LiZnInWN4 (Pc, monoclinic) | HSE06 hybrid DFT | magnetic moment per atom 0.00 μB/atom
LaOS (Cmce, orthorhombic) | HSE06 hybrid DFT | theoretical Eg (direct) 3.07 eV